Simulation summary

Sn₃Ni₂Cu₄Sb₃ (space group R32, #155), (11-20) plane strained biaxially by +3%; DFT (LDA); density of states N(E) averaged over approximately EF ± 0.4 eV: 0.407 states/eV per atom; mean biaxial stress (tension positive): 4.160 GPa